Calculated properties

| crystal | space group | functional | remark | result |
|---|---|---|---|---|
| V2PtAuNi8 | P-4m2 | MACE-MPA-0 (machine-learned potential) | - | G_VRH 94.25 GPa; isotropic Young's modulus in the Voigt–Reuss–Hill (VRH) scheme 247.6 GPa; C11 357.7 GPa; C12 145.8 GPa; C13 165.8 GPa; C33 325.1 GPa |
| intermetallic Co5Ti6 | #71 | PET-OMat-S (machine-learned potential) | - | G_VRH 48.53 GPa; isotropic Young's modulus in the Voigt–Reuss–Hill (VRH) scheme 131.4 GPa; Poisson's ratio (Voigt–Reuss–Hill average) 0.354; speed of sound (longitudinal, polycrystalline) 5.827 km/s; shear sound speed (polycrystalline) 2.770 km/s; Debye temperature derived from elastic moduli 385.9 K |
| CaY2GaO (calcium yttrium gallium oxide) | #123 | MACE-MPA-0 (machine-learned potential) | - | G_VRH 47.33 GPa; isotropic Young's modulus in the Voigt–Reuss–Hill (VRH) scheme 116.9 GPa; C11 142.2 GPa; C12 52.86 GPa; C13 39.26 GPa; C33 119.8 GPa |
| BaMoS3 | Pm-3m | PET-MAD-S 1.6 (machine-learned potential) | - | G_VRH 42.27 GPa; isotropic Young's modulus in the Voigt–Reuss–Hill (VRH) scheme 110.3 GPa; C11 176.5 GPa; C12 52.70 GPa; C44 32.60 GPa; Poisson's ratio (Voigt–Reuss–Hill average) 0.304 |
| YbCoIn2 | Cmcm | MACE-MPA-0 (machine-learned potential) | - | G_VRH 28.19 GPa; isotropic Young's modulus in the Voigt–Reuss–Hill (VRH) scheme 71.95 GPa; Poisson's ratio (Voigt–Reuss–Hill average) 0.276; speed of sound (longitudinal, polycrystalline) 3.212 km/s; shear sound speed (polycrystalline) 1.786 km/s; Debye temperature derived from elastic moduli 212.3 K |
| TiCrPd4 | C2/m | r2SCAN | not the ground state; doubtful | G_VRH 55.42 GPa; isotropic Young's modulus in the Voigt–Reuss–Hill (VRH) scheme 149.7 GPa; Poisson's ratio (Voigt–Reuss–Hill average) 0.350; speed of sound (longitudinal, polycrystalline) 4.964 km/s; shear sound speed (polycrystalline) 2.382 km/s; Debye temperature derived from elastic moduli 324.1 K |
| HfZrCo2Pt2Zn2 | #115 | SevenNet-l3i5 (machine-learned potential) | - | G_VRH 17.14 GPa; isotropic Young's modulus in the Voigt–Reuss–Hill (VRH) scheme 49.59 GPa; C11 195.8 GPa; C12 116.7 GPa; C13 164.7 GPa; C33 180.7 GPa |
| Cs4Au2BiP | Amm2 | PET-OMat-S (machine-learned potential) | - | G_VRH 3.73 GPa; isotropic Young's modulus in the Voigt–Reuss–Hill (VRH) scheme 10.21 GPa; Poisson's ratio (Voigt–Reuss–Hill average) 0.371; speed of sound (longitudinal, polycrystalline) 1.771 km/s; shear sound speed (polycrystalline) 0.803 km/s; Debye temperature derived from elastic moduli 77.63 K |
| BaYAs (barium yttrium arsenide) | #139 | PET-MAD-S 1.6 (machine-learned potential) | - | G_VRH 23.04 GPa; isotropic Young's modulus in the Voigt–Reuss–Hill (VRH) scheme 58.48 GPa; C11 71.16 GPa; C12 28.92 GPa; C13 24.81 GPa; C33 80.92 GPa |
| MgZnMo2N4 (magnesium zinc molybdenum nitride) | #164 | PET-OMat-S (machine-learned potential) | - | G_VRH 119.4 GPa; isotropic Young's modulus in the Voigt–Reuss–Hill (VRH) scheme 308.4 GPa; C11 492.2 GPa; C12 158.7 GPa; C13 87.24 GPa; C33 569.5 GPa |
| intermetallic Mn6Fe3Co2Ni | #9 | MEAM (force field) | - | G_VRH 49.30 GPa; isotropic Young's modulus in the Voigt–Reuss–Hill (VRH) scheme 134.4 GPa; highest Gamma-point phonon wavenumber of the calculated cell 260.8 cm-1; configurational energy relative to the ordered Cm structure containing 67% unlike pairs -0.030 meV atom⁻¹; Poisson's ratio (Voigt–Reuss–Hill average) 0.363; speed of sound (longitudinal, polycrystalline) 5.386 km/s |
| intermetallic NbMn8Fe3 | #156 | SevenNet-0 (machine-learned potential) | - | G_VRH 37.29 GPa; isotropic Young's modulus in the Voigt–Reuss–Hill (VRH) scheme 100.7 GPa; C11 172.3 GPa; C12 81.07 GPa; C13 80.52 GPa; C33 175.9 GPa |
| Zr2CoRuSi2 (zirconium cobalt ruthenium silicide) | #12 | PET-OMat-S (machine-learned potential) | - | G_VRH 94.56 GPa; isotropic Young's modulus in the Voigt–Reuss–Hill (VRH) scheme 239.0 GPa; Poisson's ratio (Voigt–Reuss–Hill average) 0.264; speed of sound (longitudinal, polycrystalline) 6.453 km/s; shear sound speed (polycrystalline) 3.655 km/s; Debye temperature derived from elastic moduli 484.4 K |
| CuAgCdSiSe2Te2 | #39 | PET-OMat-S+D3(BJ) (machine-learned potential) | - | G_VRH 15.55 GPa; isotropic Young's modulus in the Voigt–Reuss–Hill (VRH) scheme 42.56 GPa; highest Gamma-point phonon wavenumber of the calculated cell 384.9 cm-1; total energy with respect to the C2-ordered phase 4.866 meV atom⁻¹; Poisson's ratio (Voigt–Reuss–Hill average) 0.369; speed of sound (longitudinal, polycrystalline) 3.611 km/s |
| LiCuBi2O2S2 | #115 | MACE-MPA-0+D3(BJ) (machine-learned potential) | - | G_VRH 34.40 GPa; isotropic Young's modulus in the Voigt–Reuss–Hill (VRH) scheme 89.86 GPa; C11 147.8 GPa; C12 64.03 GPa; C13 56.27 GPa; C33 81.94 GPa |
| TlYbSe2 (thallium ytterbium selenide) | #194 | PET-OMat-S (machine-learned potential) | - | G_VRH 21.96 GPa; isotropic Young's modulus in the Voigt–Reuss–Hill (VRH) scheme 55.62 GPa; C11 70.23 GPa; C12 23.62 GPa; C13 24.57 GPa; C33 71.21 GPa |